DFT results

Crystal; Symmetry; Method; Result
La2Sc2Bi2P; I4/mmm, no. 139; r2SCAN+rVV10; "5d-projected local density of states at the Fermi level per eV per lanthanum atom 1.13; 4f-projected local density of states at the Fermi level per eV per lanthanum atom 0.14; 3d-projected local density of states at the Fermi level per eV per scandium atom 1.09; 6s-projected local density of states at the Fermi level per eV per bismuth atom 0.014; 6p-projected local density of states at the Fermi level per eV per bismuth atom 0.12; 3p-projected local density of states at the Fermi level per eV per phosphorus atom 0.12"
PdAg; C2/m, no. 12; r2SCAN; "4d-projected local density of states at the Fermi level per eV per palladium atom 0.45; 4d-projected local density of states at the Fermi level per eV per silver atom 0.044"
TiNb3In2C2; P3m1, no. 156; r2SCAN; "3d-projected local density of states at the Fermi level per eV per titanium atom 0.47; 4d-projected local density of states at the Fermi level per eV per niobium atom 0.56; 5s-projected local density of states at the Fermi level per eV per indium atom 0.005; 5p-projected local density of states at the Fermi level per eV per indium atom 0.11; 2p-projected local density of states at the Fermi level per eV per carbon atom 0.043"
V5Ru2Ir; I4/mmm, no. 139; r2SCAN; "3d-projected local density of states at the Fermi level per eV per vanadium atom 1.05; 4d-projected local density of states at the Fermi level per eV per ruthenium atom 0.49; 5d-projected local density of states at the Fermi level per eV per iridium atom 0.43"